unsupported ($\bar{1}$01) nanosheet comprising 8 cationic layers of m-HfO$_{2}$ (P21/c), in-plane lattice relaxed, with areas as cut, bare by one-shot HSE06 on r2SCAN+rVV10 orbitals and geometries (remark: not checked against measurements) => surface energy (mean of both faces) 1.40 J/m², energy relative to the bulk monoclinic (P21/c) phase 379.4 meV per cation
a free-standing (011) film of 8 cation layers cut from monoclinic (P21/c) Hf0.5Zr0.5O2, Hf and Zr in alternate planes, at +1.5% biaxial strain, bare by HSE06 on r2SCAN+rVV10 geometries (remark: not checked against measurements) => surface energy (mean of both faces, relative to the equally strained crystal) 1.48 J/m², energy relative to the bulk monoclinic (P21/c) phase without strain 456.2 meV per cation, energy of the equally strained crystal that it was cut from relative to the bulk monoclinic (P21/c) phase without strain 10.3 meV per cation, magnitude of the difference between its faces' vacuum levels 0.03 eV
isolated slab with 4 metal-atom layers built from bulk ferroelectric Pca21 ZrO$_{2}$ in the (110) orientation, polar axis c, bare by one-shot HSE06 on r2SCAN+rVV10 orbitals and geometries (remark: not checked against measurements) => surface energy (mean of both faces) 1.46 J/m², energy relative to the bulk monoclinic (P21/c) phase 906.3 meV per cation, energy of the crystal that it was cut from relative to the bulk monoclinic (P21/c) phase 62.4 meV per cation